[r2SCAN] cupromolybdite (Cu3Mo2O9) (remark: without LO-TO splitting): ω_max(Γ) = 996 cm-1
[r2SCAN with spin–orbit coupling] monoclinic CsAuSe3 (C2/c), conduction-band electrons: highest power factor normalised by the relaxation time at 300 K = 7.2 ×10¹⁰ W/(m K² s), highest power factor normalised by the relaxation time at 600 K = 21 ×10¹⁰ W/(m K² s), highest power factor normalised by the relaxation time at 900 K = 33 ×10¹⁰ W/(m K² s)